r²SCAN run on CmTiO3Cl (C2/m) finished: hole effective mass at 4° from the a axis = 6.7 mₑ, hole mass along the b-axis = 9.7 mₑ, hole mass 4° off the ab-plane normal = 19 mₑ
r²SCAN run on strontium gadolinium oxide (SrGd2O4) (Pnma) finished: hole effective mass along a = 4.5 mₑ, hole mass along the b-axis = 5.8 mₑ, hole effective mass along the c axis = 6.6 mₑ
r2SCAN+rVV10 run on C12H32Er2O22 (P-1) finished: hole effective mass at 10° from [111] = 2.8 mₑ, mh* (28° from a*) = 16 mₑ, hole effective mass at 5° from [01−1] = 36 mₑ
r2SCAN+rVV10 run on cesium mercury plutonium sulfide (CsHgPuS3) (Cmcm) finished: hole effective mass along the c axis = 1.3 mₑ, hole effective mass along a = 4.8 mₑ
r2SCAN+rVV10 run on bismuth scandium selenide (BiScSe3) (P2_1/m) finished: mh* (⊥ ab plane) = 0.29 mₑ, hole mass along the b-axis = 0.97 mₑ, hole effective mass along a = 1.1 mₑ
r²SCAN run on strontium silver gold oxide (Sr2AgAuO4) (C2/m) finished: hole mass along the b-axis = 0.41 mₑ, hole effective mass at 2° from [10−1] = 1.1 mₑ, hole mass 28° off the ab-plane normal = 5.4 mₑ
r²SCAN run on Pb2(SO4)F2 (C2/c) finished: hole effective mass along the c axis = 0.80 mₑ, hole mass along the b-axis = 0.85 mₑ
r2SCAN+rVV10 run on Cs3Nb2S11 (P21/c) finished: hole mass along the b-axis = 3.7 mₑ, hole effective mass at 2° from the c axis = 8.0 mₑ